First-principles data

Q: What does DFT (LDA) give for tetragonal YLuAl2O6 (I-42m, tetragonal)?
A: The ρ is 7.124 g/cm3, the mean nearest-neighbour distance is 1.938 Å, the lattice constant a is 5.125 Å, the lattice parameter c is 7.345 Å and the average Y-site bond length (12 nearest neighbors) is 2.590 Å.

Q: What does PBE+D3(BJ) give for HfTiS4 (P-3m1) (+1.2% uniaxial strain along [0001])?
A: The mean transverse strain ε_trans is -0.057 %.

Q: What does DFT-PBE give for trigonal RuZrMo4N6 (P3m1, trigonal) (uniaxial ε_[1-100] = +2%, ε_⊥ = 0)?
A: The mean density of states in a window of roughly ±0.4 eV centred on E_F is 0.559 states/eV per atom, the strain energy per atom is 5.240 meV per atom and the axial stress under uniaxial loading (tensile positive) is 8.307 GPa.

Q: What does DFT (r2SCAN) give for MgCdSn2O6 (Cm) (-3% uniaxial strain along [100])?
A: The calculated band gap is 1.80 eV.

Task: estimate the DFT-PBEsol result for Ge3Si (P-4m2).
Answer: mean atomic volume 22.0 Å³ per atom

Q: What does DFT-PBE give for tetragonal hafnium germanate (P-4m2, tetragonal) (with the lattice vectors of HfZrO4)?
A: The mean nearest-neighbour distance is 2.013 Å and the average Ge-site bond length (4 nearest neighbors) is 1.999 Å.

Q: What does DFT-PBEsol give for L11 CoPt (R-3m, rhombohedral) (-4.5% [0001] uniaxial strain) (remark: doubtful)?
A: The strain energy per atom is 33.82 meV per atom.

Task: estimate the DFT (r2SCAN) result for YSc2N3 (Cmcm).
Answer: mean atomic volume 14.6 Å³ per atom

Task: estimate the DFT-PBEsol result for rhombohedral Ti2CN (R-3m, rhombohedral) (at 7.5 GPa).
Answer: calculated band gap 0.00 eV

Task: estimate the HSE06@PBE result for fluorite-type magnesium difluoride.
Answer: calculated band gap 8.53 eV
In the lab, MgF2 (P42/mnm) shows an optical gap of 11.8 eV (single crystal, approximate one-photon absorption edge).

Task: estimate the PBE+D3(BJ) result for trigonal HfSnSSe3 (P3m1, trigonal) ((0001) in-plane biaxial strain of +2%, no out-of-plane cell relaxation).
Answer: directional harmonic mean hole mass ⟨1/m_h*⟩⁻¹ 0.525 mₑ, strain energy per atom 8.337 meV per atom and average in-plane stress (tensile positive) 2.688 GPa

Q: What does DFT-PBE give for tetragonal PbCaZr2O6 (P4/mmm, tetragonal)?
A: The electron band mass is 0.63 mₑ.

Q: What does r2SCAN+rVV10 give for hexagonal Co4SiGe (P-6m2, hexagonal)?
A: The mean density of states in a window of roughly ±0.2 eV centred on E_F is 0.858 states/eV per atom.

Q: What does MS2 give for Pd5NiTe6 (P-3m1)?
A: The mean density of states in a window of roughly ±0.4 eV centred on E_F is 0.557 states/eV per atom.

Q: What does r2SCAN+rVV10 give for cubic Y2ScAlO6 (Fm-3m, cubic) (at 20 GPa)?
A: The calculated direct band gap is 3.195 eV.

Task: estimate the revPBE result for orthorhombic VNbO4 (Imm2, orthorhombic) (remark: doubtful: it includes the strain energy of another functional's geometry).
Answer: formation enthalpy -2.39 eV per atom